DFT-LDA gives the (100) surface of MgZn2Se3 in I-4m2 (10.1 Å film) (remark: doubtful: it includes the strain energy of another functional's geometry) a surface energy of 0.52 J/m².